First-principles data

At the HSE06 level, rhombohedral Li4S8Ti3 [R-3m] shows a theoretical bandgap energy of 0.82 eV.